{"formula": "Ca5Ga2N4", "sg": "Cmce", "xc": "HSE06", "remark": "doubtful: it includes the strain energy of another functional's geometry", "formation energy from the elements [eV atom⁻¹]": -0.74}
{"formula": "ClFr₂H", "sg": "R3̄m", "case": "barium-on-francium substitution, substitution level 1/14", "xc": "HSE06", "remark": "doubtful", "M_tot per cell [μB]": 1}
{"formula": "Ba3Sr2Al5Sn", "sg": "P-6m2", "xc": "HSE06", "remark": "doubtful", "density of electronic states g(E) within roughly 0.4 eV on either side of the Fermi level [states/eV per atom]": 0.306}
{"formula": "Ge₄Ni", "sg": "P4/nbm", "case": "(101) facet, 5.7 Å thin film", "xc": "r2SCAN", "remark": "doubtful", "surface formation energy [J m-2]": 0.71}